Calculated properties

Task: estimate the HSE result for the (N_O + In_Hf) complex in monoclinic hafnium oxide (P2_1/c) (charge -1, spin 1/2, on the O site with 3 Hf at a mean 2.08 Å, about C1 symmetry, nucleus: O with 3 Hf at 2.04 to 2.15 Å, 2.77 Å from the atom with the most spin) (remark: this charge is never the stable one).
Answer: atomic p spin population ρp (PAW sphere) 0.027 electrons

Task: estimate the HSE result for F on O's site next to Li on Ga's site in beta-Ga2O3 (C2/m) (charge +1, spin 1, on the Ga site with 4 O at a mean 1.84 Å and the O site with 3 Ga at a mean 1.91 Å, about Cs symmetry, nucleus: O with 3 Ga at 1.85 to 2.00 Å, 2.48 Å from the atom with the most spin, mean of 2 alike).
Answer: atomic p spin population ρp (PAW sphere) 0.126 electrons

Q: What does HSE give for the (Zr_Al + Si_Al) complex in alpha-alumina (charge +1, spin 1/2, about C1 symmetry, nucleus: O with 1 Si at 1.69 Å, 2 Al at 1.90 to 2.17 Å and 1 Zr at 2.09 Å, 2.09 Å from the atom with the most spin) (remark: this charge is never the stable one)?
A: The atomic p spin population ρp (PAW sphere) is 0.015 electrons.

Task: estimate the HSE result for the (P_Si + Al_Si) complex in zircon-type ZrSiO4 (charge +1, spin 1/2, about Cs symmetry, nucleus: O with 1 Al at 1.81 Å and 2 Zr at 2.23 to 2.34 Å, with the most spin).
Answer: atomic p spin population ρp (PAW sphere) 0.676 electrons